Simulation summary

α-cristobalite SiO₂(101) with a single-silanol density of 4.9 nm⁻², band of the rock of CH3 bonded to Si (mixed with the antisymmetric Si-C stretch of CH3 bonded to Si; the 4th highest in wavenumber of 4 such; one mode per cell) at the reacting site after the step O-H* + SiMe3Cl → O-SiMe2Cl* + CH4, slab model with a cell area of 1.6 nm²; r²SCAN+rVV10 (remark: the product may have lower forms); weight of the assigned motion in the band: 68 %
Si(100)-(2×1)-H phase with all dimers doubly occupied as H–Si–Si–H, band of the bend of CH bonded to two C and Ru (mixed with the C-C stretch of CH bonded to two C and Ru; skeletal bend at CH bonded to two C and Ru; the highest in wavenumber of 6 such; 2 modes per cell) at the reacting site after the step Si-H* + RuCp2 → Si-Ru(C5H5)* + CpH, slab model with a cell area of 1.2 nm²; r²SCAN+rVV10 (remark: the product may have lower forms); weight of the assigned motion in the band: 47 %